Computed values

Ga2AlPAs2 (space group P3m1), (11-20) surface, 4.0 Å film | DFT-LDA (remark: doubtful: it includes the strain energy of another functional's geometry) | surface energy: 0.73 J m-2